First-principles data

Calculations on carbon at an interstitial site near the interface of nitrided SiO2 with the polar basal faces of 4H-SiC (5.9 Å into the 4H-SiC from interface 1, the Si face, (0001), of 4H-SiC against nitrided SiO2, bonded to 1 C + 2 Si at charge +2, bonded to 1 C + 3 Si at charge -2) with HISS (remark: one site in one model; shallow levels aren't counted; its rebonding leaves an atom further out short of a bond) yield a q(E_F = E_VBM), 4H-SiC of 2 e and a stable charge state at the CBM of 4H-SiC of -2 e.